La2SiCl2 (P-3m1); r2SCAN+rVV10; average Bader charge of La: 1.73 e; average Bader charge of Si: -1.88 e; average Bader charge of Cl: -0.79 e
trigonal RbZnScBr6 (P312, trigonal); r2SCAN+rVV10; energy above the convex hull: 52 meV per atom; cohesive energy per atom: 3.36 eV per atom; ρ: 3.73 g/cc
orthorhombic BaMn2O4(O2)2 (Fddd, orthorhombic); r2SCAN; G: 28.3 GPa; E-modulus: 72.5 GPa; Poisson ratio: 0.28; ρ: 4.22 g/cc; bulk modulus (K): 38.6 GPa; universal anisotropy index (5G_V/GR + KV/KR − 6): 4.1; vs experimental value: density = 3.77 g/cm³
monoclinic Zr4GeSi3 (Pm, monoclinic); r2SCAN; elastic stiffness C46: 2.8 GPa
double perovskite Sr2CaMoO6; r2SCAN; elastic stiffness C44: 68.6 GPa; elastic stiffness C55: 60.7 GPa; elastic stiffness C66: 70.2 GPa; elastic stiffness C15: -2.2 GPa; elastic stiffness C25: 8.7 GPa; elastic stiffness C35: -11.4 GPa
TlTaS4 (C2/c); r2SCAN; r2SCAN-calculated gap in the absence of spin-orbit effects: 1.22 eV
orthorhombic Zr5TiZn6 (Cmmm, orthorhombic); r2SCAN; average Bader charge of Zr: 1.10 e; average Bader charge of Ti: 1.05 e; average Bader charge of Zn: -1.09 e
cubic Y6ScS8 (Fm-3m, cubic); r2SCAN; average Bader charge of Y: 1.81 e; average Bader charge of Sc: 1.74 e; average Bader charge of S: -1.58 e
monoclinic NbVCo2Ge2 (Pm, monoclinic); HSE06; calculated smallest direct gap: 1.65 eV; calculated fundamental gap including spin–orbit effects: 1.51 eV
Sn3SbF9 (Pbcm); r2SCAN; B0: 17 GPa
hexagonal V5Ge3B (P63/mcm, hexagonal); r2SCAN; electronic DOS at the Fermi energy: 0.46 per eV per atom
orthorhombic Ta2FeB2 (Cmmm, orthorhombic); r2SCAN; ratio of absorption cross-section to particle volume for a small sphere suspended in water at wavelengths of 400 to 700 nm: 13 μm²/μm³; ratio of absorption cross-section to particle volume for a small sphere suspended in water at wavelengths of 700 to 1350 nm: 4.4 μm²/μm³
monoclinic In4Ge (C2/m, monoclinic); r2SCAN; elastic stiffness C11: 56.9 GPa; elastic stiffness C12: 43.8 GPa; elastic stiffness C13: 29.8 GPa; elastic stiffness C22: 51.7 GPa; elastic stiffness C23: 32.6 GPa; elastic stiffness C33: 72.7 GPa
cubic ZrFeCoAl (F-43m, cubic); HSE06; calculated bandgap: 0.00 eV
BaAgZnSn2 (I-4m2); r2SCAN; average Bader charge of Ba: 1.27 e; average Bader charge of Ag: -0.42 e; average Bader charge of Zn: 0.00 e; average Bader charge of Sn: -0.43 e
hexagonal Mg5Pd3Zn (P63/mcm, hexagonal); r2SCAN; interband ε2 at 3 eV: 5.9; interband ε2 at 5 eV: 3.9